Simulation summary

Compound & Symmetry & Case & Method & Remark & Result \\
\hline
Ga3VO7 (gallium vanadium oxide) & R3m & vacancy on the oxygen sublattice, site 9b at 0.2 0.8 0.77 & r2SCAN with HSE06 band edges & further charges may be stable; The perfect crystal gains by a distortion that a defect or a carrier set off in another calculation, so it is probably unstable at 0 K, and these numbers are for the undistorted form & ε(2+/+) − Ev 3.36 eV; Ec − ε(2+/+) 1.64 eV; ε(+/0) − Ev 4.15 eV; Ec − ε(+/0) 0.85 eV \\
Gd2S3-type Y2O3 & - & hafnium incorporated on the yttrium sublattice, site 4c at 0.26 0.25 0.95 & HSE06 & - & ε(+/0) − Ev 4.26 eV; Ec − ε(+/0) 0.02 eV \\
SnS2 (tin sulfide) & R-3m & nickel incorporated on the tin sublattice, site 6c at 0 0 0.44 & r2SCAN+rVV10 with HSE06 band edges & further charges may be stable & ε(0/-) − Ev 1.73 eV; Ec − ε(0/-) 0.54 eV \\
CaZr2TeO8 & Cmmm & nitrogen incorporated on the oxygen sublattice, site 4j at 0 0.28 0.5 & DD-RSH-CAM & - & ε(+/0) − Ev 2.18 eV; Ec − ε(+/0) 3.28 eV; ε(0/-) − Ev 3.61 eV; Ec − ε(0/-) 1.84 eV \\